Calculated properties

Within r²SCAN, YLi2O6I in R-3 is found to have a calculated band gap of 3.71 eV.

WTa5C6 in C2/m was studied in r²SCAN, where its shortest distance between two atoms equals 2.194 Å.

Within MVS, a Br-on-S substitution (site 1 of 4) in Mo3TiS4Se4 in P3m1 (1 in 16) is found to have a density of states within about 0.4 eV of the Fermi level of 0.243 states/eV per atom.

Within HSE12, the (11-20) surface of TiNb2Ru3 in P-3m1 (6.6 Å film) is found to have a density of states within about 0.2 eV of the Fermi level of 0.493 states/eV per atom.

A neutral Ta self-interstitial in MoNb2TaS8 in Cm (24-atom cell, from the pure elements) was studied in vdW-DF2 (remark: doubtful: it includes the strain energy of another functional's geometry), where its formation energy equals -1.49 eV.

Within r²SCAN, Sn2RhLa in Cmcm is found to have a volume of 24.9 Å³/atom.

Within LDA, a P-on-As substitution (site 1 of 3) in Ga4In2As5Sb in C2 (1 in 10) (remark: doubtful: it includes the strain energy of another functional's geometry) is found to have a substitution energy of -0.03 eV.

Within PET-OMat-S (machine-learned potential), La substituting for Y in YNiGe in Pnma (1 in 8) is found to have a substitution energy of 0.54 eV.

A neutral N-on-C antisite (site 2 of 2) in Hf5C4N in C2/m (30-atom cell) was studied in HSE06, where its density of states within about 0.4 eV of the Fermi level equals 0.142 states/eV per atom.

L21 AlPd2Hf was studied in PBEsol, where its volume equals 16.0 Å³/atom.

the FeSO4 (1 0 0) surface in Pmn21 (5.9 Å film) was studied in HISS (remark: not the ground state), where its electron affinity equals 2.56 eV.

the Zn2CdSTe2 (11-20) surface in P3m1 (6.4 Å film) was studied in r2SCAN+SOC (remark: doubtful: it includes the strain energy of another functional's geometry), where its surface energy equals 0.37 J/m2.

AlRu3Ta2 in P4/mmm was studied in r2SCAN+rVV10, where its calculated band gap equals 0.00 eV.

Within PBEsol, the Ni2Pd3Fe3Mn2 (1 1 0) surface in P4mm (5.7 Å film) (remark: not the ground state; doubtful) is found to have a spin polarisation near the Fermi level of -61.93 %.

Within HSE03, a Gd-on-La substitution (18-fold site) in Co4LaB in P6/mmm (1 in 6) is found to have a density of states within about 0.4 eV of the Fermi level of 0.436 states/eV per atom, a spin polarisation near the Fermi level of -24.04 %, a net spin moment of the cell of 36.74 μB and a largest spin moment on one atom of 6.740 μB.

A neutral O vacancy (site 2 of 2) in HfPbSc2O6 in R3 (40-atom cell, from the pure elements) was studied in HSE06, where its formation energy equals 6.06 eV.

Within r2SCAN+D3(BJ), an As-on-S substitution (next to 3 Mo) in Mo3TiS2Se6 in Cm (1 in 4) is found to have a lattice constant a of 25.64 Å, a lattice constant b of 3.324 Å, a lattice constant c of 5.777 Å, a mean distance from the doped site to its 3 nearest neighbours of 2.512 Å and a change in volume per atom of 0.065 %.

Within r2SCAN+SOC, a neutral Ga vacancy in GaPt2Ti in Pmmn (32-atom cell, from the pure elements) (remark: doubtful: it includes the strain energy of another functional's geometry) is found to have a formation energy of 1.13 eV.

the ZnAcPO (1 0 0) surface in P4/nmm (18.3 Å film) was studied in mBEEF, where its electron affinity equals 2.69 eV.

Within optB86b-vdW, the (010) surface of SiGe2N4 in P21/m (6.0 Å film) is found to have a calculated smallest direct gap of 1.402 eV.

Within BLYP, a La-on-Ta substitution in C15 Co2Ta (1 in 8) (remark: doubtful: it includes the strain energy of another functional's geometry) is found to have a substitution energy of 1.88 eV.

Within r²SCAN, the Al2NiRh (1 1 0) surface in Fm-3m (12.4 Å film) is found to have a mean distance to the nearest neighbour of 2.487 Å, a distance between the film's outermost nuclei of 10.54 Å and a shortest distance between two atoms of 2.416 Å.

Within r2SCAN+SOC, a neutral Hf-on-Rh antisite in Al2GaCuRh2Hf3 in Cm (27-atom cell) is found to have a density of states within about 0.4 eV of the Fermi level of 0.443 states/eV per atom.

Within vdW-DF, a neutral Cd-on-Sn antisite (site 1 of 2) in SnCdO2 in Pmm2 (24-atom cell, from the pure elements) (remark: doubtful: a label or description may not fit the structure that was computed) is found to have a formation energy of 1.00 eV.

Within PET-OMAD-S (machine-learned potential), the (100) surface of YPtAg2 in I4/mmm (4.0 Å film) is found to have a surface energy of 1.36 J/m2.

An Al-on-B substitution (6-fold site) in orthorhombic FeB4 (1 in 32) was studied in r²SCAN, where its density of states within about 0.4 eV of the Fermi level equals 0.317 states/eV per atom.

A neutral Pd-on-Ni antisite (site 3 of 3) in Ni3PdSe6 in R3 (30-atom cell, from the pure elements) was studied in r²SCAN, where its formation energy equals 0.05 eV.

Within r²SCAN, the AgBaF5 (0 0 1) surface in P-1 (7.6 Å film) is found to have a mean distance to the nearest neighbour of 2.107 Å, a distance between the film's outermost nuclei of 6.972 Å and a shortest distance between two atoms of 1.888 Å.

The (101) surface of YSc4Ir5 in P4/mmm (9.5 Å film) was studied in LDA (remark: doubtful), where its work function equals 3.12 eV.

A neutral V vacancy (8-fold site) in V6Mo5Ir in Immm (24-atom cell) was studied in HSE06, where its density of states within about 0.4 eV of the Fermi level equals 0.536 states/eV per atom.

Within PBEsol, a (010) film of Zn5Co6Hf (about 12 Å thick ({110} on the underlying cubic axes), with Li for the outermost Zn) is found to have a mean distance to the nearest neighbour of 2.424 Å, a height between the outermost atoms of 12.21 Å and a distance from a replaced site to the nearest atom of the rest of the film of 2.585 Å.

the VBaAs2O8 (1 0 0) surface in C2/m (4.1 Å film) was studied in r2SCAN+SOC, where its ionization potential equals 6.58 eV.